Computed values

- trigonal BiRhTeO$_6$ (P$\bar{3}$1c, no. 163): r²SCAN shear modulus 66.3 GPa, tensile modulus 174 GPa, Poisson ratio (ν) 0.31, theoretical density 7.52 g/cm3, K 147 GPa, universal anisotropy factor A$_U$ 0.45
- rhombohedral Y$_8$PtAs$_3$Te$_4$ (R$\bar{3}$m, no. 166): r²SCAN+rVV10 (remark: metallic, and in good metals electrons carry most of the heat) K/μ 1.66, longitudinal speed of sound 4.48 km s⁻¹, shear wave velocity 2.59 km s⁻¹, mean sound speed 2.88 km s⁻¹, Θ$_D$ 286 K, amorphous limit of the lattice thermal conductivity 0.60 W m-1 K-1